Simulation summary

formula  space group  system  theory  remark  result
MgLa₂TiO₆(11-20)  R-3  thickness t = 11.1 Å  GGA-PBE  doubtful: it includes the strain energy of another functional's geometry  surface energy 0.98 J/m^2
BaSnZr2O6  Pmm2  Bi substituting for Sn, 1 in 4  HSE06@PBE  -  calculated maximum bandgap in the neighbourhood of the Fermi energy 2.430 eV; calculated electronic gap between occupied and empty levels 0.948 eV; cell spin magnetic moment 1 Bohr magnetons; largest single-site spin moment (m_max) 0.259 Bohr magnetons